{"compound": "Ce₂SbO₂", "space_group": "I4/mmm", "system": "in the Ce₂BiO₂ lattice", "method": "revPBE", "DOS within ~0.2 eV of E_F [states/eV per atom]": 1.839, "spin polarization around the Fermi energy [%]": 92.59, "maximum local spin moment [μ_B]": 0.541}
{"compound": "NiTi₃Si₄", "space_group": "Pm", "system": "under uniaxial strain of +1.5% in the [001] direction", "method": "PBEsol", "DOS within ~0.2 eV of E_F [states/eV per atom]": 0.603}